Calculated properties

Calculations on YAl3P4 (Cm) with PBE yield a mean interatomic distance between phosphorus and its 2 nearest neighbouring atoms of 2.410 Å. Calculations on monoclinic KH₂P (P2₁/m) with PBE yield a mean interatomic distance between phosphorus and its 2 nearest neighbouring atoms of 1.435 Å. With r2SCAN, we obtain for orthorhombic Al₂B₄PN₅ (C222) a mean interatomic distance between phosphorus and its 2 nearest neighbouring atoms of 1.864 Å.